With r2SCAN meta-GGA, we obtain for P42/nmc-phase ZrO2 whose cation sites are 12.5% Y and whose O sites are 3.12% vacant, the vacancies compensating the dopant (stress-free, one quasi-random Zr28Y4O62 cell) (remark: the same calculation in r2SCAN+rVV10 missed its lab check; a more distorted form of the stress-free polar phase is lower) an energy relative to the polar Pca21 phase of -43.6 meV per formula unit. With r²SCAN on r²SCAN+rVV10 geometries, we obtain for the reaction Si-C + NH3 → Si-NH2 + H-C of one molecule with one Si-C bond in amorphous SiBCN with 8% H (modelled as Si28B24N54C8H10) (mean over 3 typical bonds) (remark: barely checked against measurements; the glass is a bond-switching model; this glass's gap and easiest reactions may be those of defects; probably about 0.2 eV too low, to judge by coupled cluster on molecules; many such bonds gave no path; at some sites the attacked bond doesn't fully break; the search may have missed a lower form; at some sites a higher saddle may lie on the way; at some sites the H passes by way of another atom) a transition-state energy (relative to the free gas and the empty glass) of 5.31 eV. With r2SCAN meta-GGA, we obtain for an O atom (bonded to 1 In and 2 Ga; to 2 In and 2 Ga without the defect; 2.54 Å from the defect) at an O vacancy (charge +2; the missing O was bonded to 1 In and 3 Ga; nearest metals In at 2.0 Å, Ga at 2.3 Å, Ga at 2.5 Å, Ga at 2.6 Å and Ga at 2.9 Å) in a-InGaO (In:Ga = 1:1) (remark: such values missed their lab check; a learned potential made the glass) a quadrupole coupling C_Q of ¹⁷O of -3.83 MHz and a field-gradient asymmetry η of 0.75. With PBEsol (partly with r²SCAN force constants) + T-matrix and Boltzmann transport, we obtain for Re on Ga's site in zinc-blende GaAs in F-43m (neutral) (remark: the same calculation in r2SCAN missed its lab check; from a small supercell, whose images affect the defect strongly) a lattice thermal conductivity at 300 K (1e17 defects/cm³) of 35.9 W/(m K), a lattice thermal conductivity at 300 K (1e18 defects/cm³) of 35.7 W/(m K), a lattice thermal conductivity at 300 K (1e19 defects/cm³) of 33.5 W/(m K), a lattice thermal conductivity at 300 K (1e20 defects/cm³) of 23.9 W/(m K) and a lattice thermal conductivity at 300 K (1e21 defects/cm³) of 10.6 W/(m K). Calculations on an O atom (bonded to 4 In; 3.25 Å from the defect) at an O vacancy holding one H (charge +1; as H on metal; the missing O was bonded to 3 In; nearest metals In at 2.2 Å, In at 2.2 Å, In at 2.3 Å, In at 3.8 Å and In at 3.8 Å) in In2O3 in the amorphous phase with LAK on r²SCAN geometries (remark: such values missed their lab check; a learned potential made the glass) yield a quadrupole coupling C_Q of ¹⁷O of 3.15 MHz. Calculations on CH3CCH adsorbed on Ru(10-15) with detailed balance with unit sticking on optB88-vdW//rev-vdW-DF2 (remark: the same calculation in rev-vdW-DF2 missed its lab check on binding energies) yield a log10 of the desorption rate constant in s⁻¹ (200 °C) of -15.1, a log10 of the desorption rate constant in s⁻¹ (300 °C) of -9.5 and a log10 of the desorption rate constant in s⁻¹ (400 °C) of -5.6. With DFT-LDA, we obtain for a (100) superlattice of rutile TiO2 and ZrO2 (2 and 1 cation planes in turn, stress-free, space group Pnn2, the ideal rutile cell's axes) (remark: not checked against measurements; the rutile cell can't hold a distortion that may lower it; the cell is polar, so this may be a frozen ferroelectric's response; undoped rutile TiO2 comes out much too soft) an ionic polarization from formal charges of 19.0 μC/cm². Calculations on the gas-phase ion-pair formation e⁻ + Cu(OH)(Me-amd) → Cu(OH)⁻ + Me-amd⁺ (rearranged) + e⁻ (Me-amd: N,N'-dimethylacetamidinato) with PBE0-D3(BJ)//ωB97X-D3(BJ) (remark: not checked against measurements) yield a thermochemical threshold energy at 0 K of 9.96 eV. With HSE06 on r²SCAN geometries, we obtain for an O atom (bonded to 3 In and 1 Zn; to 2 In and 2 Zn without the defect; 3.59 Å from the defect) at an O vacancy (charge +2; the missing O was bonded to 3 In and 1 Zn; nearest metals In at 2.1 Å, In at 2.2 Å, Zn at 2.4 Å, In at 2.8 Å and Zn at 3.5 Å) in amorphous mixed oxide of indium, gallium and zinc in the atomic proportions 1:1:2 (remark: such values missed their lab check; a learned potential made the glass; includes a lasting rearrangement of the glass) a quadrupole coupling C_Q of ¹⁷O of 2.25 MHz. With HISS, we obtain for a peroxide defect formed by hole self-trapping (charge state +2) in a-InGaZnO4 (Fermi level at the conduction band minimum, against the perfect film) (remark: a learned potential made the glass; not checked against measurements, and a related check on crystals missed) a standard deviation over sites at the top of the valence band of the formation energy (charge +2) of 0.34 eV. With rev-vdW-DF2, we obtain for NH adsorbed on Si-terminated CoSi2(111) a shortest bond from adsorbate N to surface Si of 1.89 Å, a shortest bond from adsorbate N to surface Co of 2.00 Å and a N-H bond length within the adsorbate of 1.03 Å. With rev-vdW-DF2, we obtain for Ti(CH3CH(CH3)O)3(NH) adsorbed on N/Ti-terminated TiN(100) a longest C-O bond length within the adsorbate of 1.43 Å and a Ti-N bond length within the adsorbate of 1.89 Å.